{"formula": "ScPt₂Zn", "sg": "I4/mmm, no. 139", "xc": "r²SCAN", "density of states at the Fermi level with spin-orbit coupling [per eV per atom]": 0.29, "atomization energy per atom with SOC [eV per atom]": 4.96}